First-principles data

| Compound | Symmetry | Case | Functional | Remark | Binding energy to the dislocation (positive if they attract, Fermi level 0.14 eV above the valence band) [eV] | Binding energy to the dislocation (positive if they attract, Fermi level 0.73 eV above the valence band) [eV] |
|---|---|---|---|---|---|---|
| Si | Fd-3m | Te on Si's site at the 30° Shockley partial, Burgers vector 1/6⟨112⟩, line along ⟨110⟩, glide plane (111), core structure: glide set, with its core atoms paired along the line, one defect per 15.4 Å of line | r2SCAN meta-GGA | this method missed its lab check | 0.31 | 0.86 |